HSE06 hybrid DFT run on c-Si, Bi-Pt pair (Bi(Si)–Pt(Si)), M_tot = 1 μ_B at q = 0, M_tot = 0 μ_B at q = -1, metastable state at q = -1 (remark: the spin is unsure; from an extrapolated curve; such barriers missed their lab check, and real ones can be far lower) finished: height of the crossing point above the initial-state minimum in the configuration coordinate diagram, electron capture at q = 0 = 0.15 eV, classical barrier for hole capture at charge state -1 (configuration-coordinate diagram) = 2.30 eV
r2SCAN meta-GGA run on wurtzite GaN (space group P6_3mc), Ca-S pair (Ca(Ga)–S(N)), total magnetization (μB): 1 for q = +1, 0 for q = 0 (remark: one charge would lose its carrier to a band; from an extrapolated curve; such barriers missed their lab check, and real ones can be far lower) finished: height of the crossing point above the initial-state minimum in the configuration coordinate diagram, electron capture at q = +1 = 2.03 eV, nonradiative hole capture barrier in the Marcus approximation, charge state 0 before capture = 0.09 eV